DFT results

## C$_{2}$N$_{2}$O$_{2}$Sn [P$\bar{1}$]
r²SCAN+rVV10 results
ρ$_{calc}$: 3.236 g cm⁻³
average nearest-neighbor distance: 1.342 Å
lattice constant a: 4.110 Å
b-axis length: 5.316 Å
unit cell dimension c: 9.661 Å
first-shell ⟨d⟩ at the O site: 1.207 Å

## AlRh$_{7}$ [Fm$\bar{3}$m], -1.5% (001) biaxial strain
DFT-r2SCAN results
ρ$_{calc}$: 11.50 g cm⁻³
average nearest-neighbor distance: 2.645 Å
shortest bond length from Rh to its first coordination sphere: 2.645 Å
maximum distance from Rh to its first-shell neighbors: 2.686 Å
strain perpendicular to the (001) plane: 1.493 %

## ScGa2Al2 [I4/mmm]
DFT-r2SCAN results
ρ$_{calc}$: 4.441 g cm⁻³

## I$_{6}$RbTa [R$\bar{3}$m]
DFT-HSE06 results
ρ$_{calc}$: 4.346 g cm⁻³
average nearest-neighbor distance: 2.884 Å
lattice constant a: 11.99 Å
unit cell dimension c: 9.457 Å
first-shell ⟨d⟩ at the I site: 2.744 Å

## In4PAsSb2 [C2]
DFT-r2SCAN results
ρ$_{calc}$: 5.423 g cm⁻³
average nearest-neighbor distance: 2.676 Å
lattice constant a: 8.884 Å
b-axis length: 25.09 Å
unit cell dimension c: 6.282 Å
β (conventional cell): 135.0 degrees

## SeTe [P6$_{3}$/mmc]
DFT-PBEsol results
ρ$_{calc}$: 6.881 g cm⁻³
average nearest-neighbor distance: 2.979 Å
lattice constant a: 3.752 Å
unit cell dimension c: 8.179 Å
d$_{min}$(Te–any atom): 2.979 Å

## FeH$_{4}$Na$_{2}$ [I4/mmm]
DFT-PBEsol results
ρ$_{calc}$: 2.694 g cm⁻³
average nearest-neighbor distance: 1.857 Å
lattice constant a: 3.409 Å
unit cell dimension c: 11.23 Å
average of the 6 shortest interatomic distances from the Fe site: 1.680 Å

## YLuAu4O8 [I-4]
DFT-r2SCAN results
ρ$_{calc}$: 11.01 g cm⁻³
average nearest-neighbor distance: 2.126 Å
lattice constant a: 5.960 Å
unit cell dimension c: 10.02 Å
average of the 4 shortest interatomic distances from the Au site: 2.093 Å

## Pd$_{2}$Sn$_{2}$Y [I4/mmm]
DFT-r2SCAN results
ρ$_{calc}$: 8.144 g cm⁻³
average nearest-neighbor distance: 2.789 Å
lattice constant a: 4.501 Å
unit cell dimension c: 10.85 Å
average of the 5 shortest interatomic distances from the Sn site: 2.645 Å

## Cd$_{2}$O$_{8}$Pd$_{2}$Pt [C2/m]
DFT-r2SCAN results
ρ$_{calc}$: 7.692 g cm⁻³
average nearest-neighbor distance: 2.035 Å
lattice constant a: 10.81 Å
b-axis length: 6.109 Å
unit cell dimension c: 5.248 Å
β (conventional cell): 108.7 degrees

## CrRbS$_{2}$ [C2/c]
DFT-r2SCAN results
ρ$_{calc}$: 2.995 g cm⁻³
average nearest-neighbor distance: 2.548 Å
lattice constant a: 7.217 Å
b-axis length: 11.69 Å
unit cell dimension c: 5.768 Å
β (conventional cell): 113.2 degrees

## Ag$_{2}$Al$_{6}$CoNi [Amm2]
DFT-r2SCAN results
ρ$_{calc}$: 5.785 g cm⁻³
average nearest-neighbor distance: 2.554 Å
lattice constant a: 4.488 Å
b-axis length: 4.480 Å
unit cell dimension c: 14.14 Å
average of the 14 shortest interatomic distances from the Co site: 2.811 Å

## CoFe$_{5}$Rh$_{2}$ [P4/mmm]
DFT-PBEsol results
ρ$_{calc}$: 9.308 g cm⁻³
average nearest-neighbor distance: 2.491 Å
lattice constant a: 5.789 Å
unit cell dimension c: 5.791 Å

## IrSSb [P2$_{1}$/c]
DFT-r2SCAN results
ρ$_{calc}$: 9.920 g cm⁻³
average nearest-neighbor distance: 2.466 Å
lattice constant a: 6.261 Å
b-axis length: 6.074 Å
unit cell dimension c: 6.269 Å
β (conventional cell): 103.6 degrees
experimental value: IrSSb (tolovkite, P213): density = 10.5 g/cm³ (calculated from X-ray cell)

## GaSSbZn [R3m]
DFT-HSE06 results
ρ$_{calc}$: 4.853 g cm⁻³
average nearest-neighbor distance: 2.440 Å
lattice constant a: 4.141 Å
unit cell dimension c: 19.97 Å
average of the 4 shortest interatomic distances from the Zn site: 2.532 Å

## SnS2O8 [C2/m]
r²SCAN+rVV10 results
ρ$_{calc}$: 3.695 g cm⁻³
average nearest-neighbor distance: 1.528 Å
lattice constant a: 9.673 Å
b-axis length: 6.246 Å
unit cell dimension c: 4.711 Å
β (conventional cell): 101.1 degrees

## Ga$_{5}$SiTe$_{4}$ [I4/m]
DFT-r2SCAN results
ρ$_{calc}$: 5.608 g cm⁻³
average nearest-neighbor distance: 2.592 Å
lattice constant a: 10.21 Å
unit cell dimension c: 5.036 Å
average of the 6 shortest interatomic distances from the Ga site: 2.973 Å

## AgCNO [P$\bar{1}$]
r²SCAN+D3(BJ) results
ρ$_{calc}$: 4.215 g cm⁻³
average nearest-neighbor distance: 1.439 Å
lattice constant a: 5.685 Å
b-axis length: 6.523 Å
unit cell dimension c: 6.550 Å

## RhCo5 [P-62m]
DFT-PBEsol results
ρ$_{calc}$: 9.993 g cm⁻³
average nearest-neighbor distance: 2.477 Å
lattice constant a: 4.349 Å
unit cell dimension c: 4.033 Å
average of the 12 shortest interatomic distances from the Rh site: 2.510 Å

## HgS$_{2}$Te$_{3}$Zn$_{4}$ [Cm]
DFT-HSE06 results
ρ$_{calc}$: 5.758 g cm⁻³
average nearest-neighbor distance: 2.460 Å
lattice constant a: 13.89 Å
b-axis length: 4.215 Å
unit cell dimension c: 10.26 Å
β (conventional cell): 119.2 degrees

## Al$_{8}$IrNi$_{2}$PtRh$_{4}$ [Imm2]
DFT-r2SCAN results
ρ$_{calc}$: 8.964 g cm⁻³
average nearest-neighbor distance: 2.549 Å
lattice constant a: 5.819 Å
b-axis length: 8.479 Å
unit cell dimension c: 8.502 Å
average of the 8 shortest interatomic distances from the Pt site: 2.594 Å

## Br$_{5}$FTi$_{2}$ [Amm2]
HSE06+D3 results
ρ$_{calc}$: 3.715 g cm⁻³
average nearest-neighbor distance: 2.345 Å
lattice constant a: 5.727 Å
b-axis length: 12.03 Å
unit cell dimension c: 6.670 Å
average of the 2 shortest interatomic distances from the F site: 2.023 Å

## MgTaPtAu [I-4m2]
DFT-r2SCAN results
ρ$_{calc}$: 14.94 g cm⁻³
average nearest-neighbor distance: 2.804 Å
lattice constant a: 5.850 Å
unit cell dimension c: 15.52 Å

## F$_{6}$In$_{2}$Li [P321]
DFT-r2SCAN results
ρ$_{calc}$: 4.662 g cm⁻³
average nearest-neighbor distance: 2.011 Å
lattice constant a: 5.485 Å
unit cell dimension c: 4.793 Å
average of the 6 shortest interatomic distances from the In site: 2.178 Å